Computed values

PbNpBr6 [#148] | r2SCAN+rVV10 | m_h* (ab plane): 3.4 mₑ | effective hole mass along the crystallographic c axis: 2.2 mₑ